First-principles data

crystal & case & method & remark & result \\
\hline
vacancy-compensated layered hexagonal AlN (buckling fixed at zero, 18.8 cation% Mg, 6.25% of N sites vacant) & σ = 0, single SQS configuration, Al$_{39}$Mg$_{9}$N$_{45}$ & r2SCAN+rVV10 & not checked against measurements & lattice constant a 3.353 angstrom; lattice parameter c 4.167 angstrom \\
(Al, H) co-doped rutile TiO$_{2}$ (1 Ti-site Al and 1 interstitial H in 8 f.u.) & coherent epitaxial (101) film on RuO$_{2}$, most stable of the arrangements tested, P1 structure, in the ideal rutile frame & LDA & not checked against measurements; for one orientation of the dopants; the film keeps a shear from its dopants' order & a 4.637 angstrom; b-axis lattice constant 4.357 angstrom; c 2.921 angstrom \\
sphalerite-type Al$_{0.75}$Sc$_{0.25}$N with Ca and Si occupying 4.17% and 4.17% of the cation sublattice, respectively & σ = 0, single SQS configuration, Al$_{32}$Sc$_{12}$Si$_{2}$Ca$_{2}$N$_{48}$ & PBEsol & not checked against measurements & lattice constant a 4.519 angstrom \\
layered hexagonal phase of GaN containing beryllium at 12.5% and silicon at 12.5% of the cation sites, constrained to stay flat & σ = 0, single SQS configuration, Ga$_{36}$Be$_{6}$Si$_{6}$N$_{48}$ & r2SCAN & not checked against measurements & lattice constant a 3.211 angstrom; lattice parameter c 4.734 angstrom \\
zinc blende Zn0.67Mg0.33O with La on 8.33% of the cation sites and compensating vacancies on 4.17% of the cation sites & stress-free, one quasi-random Zn26Mg16La4O48 cell & r2SCAN & not checked against measurements & lattice constant a 4.617 angstrom \\
layered hexagonal (held flat) GaN with Ca on 8.33% of the cation sites and Nb on 4.17% of the cation sites & stress-free, one quasi-random Ga42Ca4Nb2N48 cell & LDA & not checked against measurements & lattice constant a 3.351 angstrom; lattice parameter c 4.633 angstrom \\
sphalerite-type AlN with B and Y occupying 8.33% and 8.33% of the cation sublattice, respectively & σ = 0, single SQS configuration, Al$_{40}$B$_{4}$Y$_{4}$N$_{48}$ & r2SCAN & not checked against measurements & lattice constant a 4.385 angstrom \\
layered hexagonal phase of AlN containing indium at 8.33% and gadolinium at 8.33% of the cation sites, constrained to stay flat & σ = 0, single SQS configuration, Al$_{40}$In$_{4}$Gd$_{4}$N$_{48}$ & r2SCAN & not checked against measurements & lattice constant a 3.387 angstrom; lattice parameter c 4.372 angstrom \\
perovskite CaTiO$_{3}$ with 1 substitutional Sc_Ti and 1 interstitial H in 8 formula units & lowest-energy configuration found, zero stress, space group P1, pseudocubic axes with a ≤ b ≤ c & PBEsol & not checked against measurements & a 3.803 angstrom; b-axis lattice constant 3.828 angstrom; c 3.873 angstrom; unit-cell volume per formula unit (V/Z) 56.37 Å³; average cation–anion–cation bond angle between linked octahedra 151.7 °; maximum deviation of the cell angles from 90° 1.4 ° \\
polar orthorhombic (Pca21) Hf$_{0.25}$Zr$_{0.75}$O$_{2}$ with Sr on 6.25% of the cation sites and compensating vacancies on 3.12% of the O sites & σ = 0, single SQS configuration, Zr$_{23}$Hf$_{7}$Sr$_{2}$O$_{62}$ & r2SCAN+rVV10 & not checked against measurements & lattice constant a 5.285 angstrom; b lattice parameter 5.055 angstrom; lattice parameter c 5.124 angstrom \\
wurtzite GaN with Be on 16.7% of the cation sites and Ge on 16.7% of the cation sites & stress-free, one quasi-random Ga32Be8Ge8N48 cell & PBEsol & not checked against measurements & lattice constant a 3.117 angstrom; lattice parameter c 5.079 angstrom \\
layered hexagonal phase of AlN containing indium at 12.5% and lanthanum at 12.5% of the cation sites, constrained to stay flat & σ = 0, single SQS configuration, Al$_{36}$In$_{6}$La$_{6}$N$_{48}$ & r2SCAN+rVV10 & not checked against measurements & lattice constant a 3.440 angstrom; lattice parameter c 4.588 angstrom \\
perovskite-phase SrZrO$_{3}$ with 1 lanthanum and 1 sodium co-substituted for strontium in every 8 formula units & unstressed, most stable arrangement identified, Pm space group, pseudo-cubic notation with a ≤ b ≤ c & PBEsol & not checked against measurements & a 4.078 angstrom; b-axis lattice constant 4.079 angstrom; c 4.085 angstrom; unit-cell volume per formula unit (V/Z) 67.94 Å³; average cation–anion–cation bond angle between linked octahedra 153.9 °; maximum deviation of the cell angles from 90° 0.7 ° \\
polar orthorhombic (Pca21) Hf0.75Zr0.25O2 with Si on 6.25% of the cation sites & stress-free, one quasi-random Hf23Zr7Si2O64 cell & LDA & not checked against measurements & lattice constant a 5.216 angstrom; b lattice parameter 4.957 angstrom; lattice parameter c 4.978 angstrom \\
layered hexagonal (held flat) ZnO with Cd on 8.33% of the cation sites & clamped to the wurtzite phase's (0001) plane at +3% biaxial strain, one quasi-random Zn44Cd4O48 cell & LDA & not checked against measurements & lattice constant a 3.314 angstrom; lattice parameter c 4.625 angstrom \\
(Li, Nb)-codoped GaN in the rocksalt structure (4.17% and 4.17% of cation sites, respectively) & σ = 0, single SQS configuration, Ga$_{44}$Li$_{2}$Nb$_{2}$N$_{48}$ & r2SCAN+rVV10 & not checked against measurements & lattice constant a 4.227 angstrom \\